Computed values

1. AlFeBP3O12 (P6_3): r2SCAN+U shear modulus μ 54 GPa, elastic modulus (E) 134 GPa